DFT results

Q: What does r²SCAN+rVV10 give for BaTeSe4 (C2/c)?
A: The electrons per atom (filled shells, Se 4p) is 4.5 and the band centre from the Fermi level (filled shells, Se 4p) is -2.89 eV.

Q: What does r²SCAN+rVV10 give for KCu2ICl2 (P21/m)?
A: The electrons per atom (filled shells, Cl 3p) is 5.7 and the band centre from the valence band top (filled shells, Cl 3p) is -3.39 eV.